Calculated properties

Crystal  Space group  Case  Method  Result
GaAl3Sb4  R3m  -  PBEsol  lowest optical phonon at the zone centre (negative if imaginary) 38.12 cm⁻¹
Ta2CoAl3  R-3m  ε_[11-20] = -0.5%, uniaxial  SevenNet-l3i5 (machine-learned potential)  energy relative to the unstrained cell 0.219 meV/atom; uniaxial stress, positive in tension -0.963 GPa
YRhP  P-62m  -  PBEsol  resistivity at 300 K 135.9 μΩ cm
LaGaCO  R-3m  -  DD-RSH-CAM  theoretical smallest direct gap 1.627 eV
magnesium cyanamide  I-42d  -  PBEsol  lowest optical phonon at the zone centre (negative if imaginary) 78.31 cm⁻¹; mean electronic relative permittivity 2.883; long-wavelength refractive index (mean over directions) 1.698; birefringence (extraordinary less ordinary index) 0.341
RbSnAs  R3m  at the lattice parameters of KSnAs  HSE06  theoretical smallest direct gap 0.956 eV
antiperovskite Sc3SnC  -  -  LAK  formation energy -0.80 eV per atom
Cs3Ag2I  P4/mmm  -  SevenNet-l3i5 (machine-learned potential)  volume 47.0 Å³ per atom
Ag3TaS2Te2  C2  -  HSE06  theoretical smallest direct gap 1.500 eV; hole mass (harmonic mean over directions) 0.720 m_e
La2MnZnN  P4/mmm  -  HSE06  net magnetic moment 0.00 μB per atom
BeCdSSe  Pmm2  -  RS-DDH  theoretical smallest direct gap 2.614 eV
Ge8SiC  Imm2  ε_biax = -3.6% in the (001) plane  r2SCAN+D3(BJ)-ATM  density of states within about 0.2 eV of the Fermi level 0.061 states/eV per atom